Formula	Symmetry	Functional	Formation enthalpy [eV/atom]
NbPo2	R3m	r2SCAN+rVV10	-0.23
Ag₂FeLa₈	C2/m, No. 12	r2SCAN	0.01
Ca2RhPtGe4	Amm2	r2SCAN	-0.69
FeInV₆	Pm3̄, No. 200	r2SCAN	0.04